First-principles data

Within PBE+D3, the (11-20) facet of rhombohedral ordered In0.5Al0.5Sb in R3m (6.8 Å thin film) is found to have an IP of 4.74 eV.